Sr$_2$ZnCoO$_2$S$_2$ (#156) / DFT-r2SCAN / number of electrons in occupied 3p states per S atom 5.2 / band center ε_3p − E$_{VBM}$ of occupied S states -3.09 eV
SrCa$_2$CoF$_8$ (strontium calcium cobalt fluoride) (#10) / r2SCAN+U / d$_{NN}$(Co–F) 2.17 Å / d$_{NN}$(Ca–F) 2.30 Å / d$_{NN}$(Sr–F) 2.40 Å
CrVW$_2$O$_8$ (chromium vanadium tungsten oxide) (#65) / r2SCAN+U / number of electrons in occupied 3d states per Cr atom 4.0 / band center ε_3d − E$_{VBM}$ of occupied Cr states -3.29 eV / number of electrons in occupied 3d states per V atom 3.0 / band center ε_3d − E$_{VBM}$ of occupied V states -2.53 eV / number of electrons in occupied 5d states per W atom 3.2 / band center ε_5d − E$_{VBM}$ of occupied W states -5.14 eV
GdCoOsSi$_2$ (gadolinium cobalt osmium silicide) (#119) / DFT-r2SCAN / modulus of the cobalt nuclear quadrupole coupling e²Qq/h 11.1 MHz / maximum cobalt nuclear quadrupole resonance (NQR) frequency 2.37 MHz / main component V$_{zz}$ of the EFG tensor at Si -2.56 ×10²¹ V/m² / quadrupole asymmetry parameter for silicon 0.50
Mn8O10Cl3 (P1) / DFT-HSE06 / calculated E$_{gap}$ 2.51 eV
Sc-Hf-Pt-Al compound ScHfPt$_4$Al$_2$ (#187) / DFT-r2SCAN / interband ε$_2$ at 0.5 eV 51 / interband ε$_2$ at 0.75 eV 34 / interband ε$_2$ at 1 eV 19 / interband ε$_2$ at 1.25 eV 13 / interband ε$_2$ at 1.5 eV 12 / interband ε$_2$ at 2 eV 13
C$_8$H$_{24}$N$_4$P$_4$ (#88) / r2SCAN+rVV10 / splitting of the top two valence bands 0.06 eV
struvite-type NH4NiPO4·6H2O / r2SCAN+U+rVV10 / valence band effective density of states N$_v$ at room temperature 1.2e+20 cm^-3 / separation of the two highest valence bands in the VBM spin channel 0.00 eV / ΔE to VB top of opposite spin 0.26 eV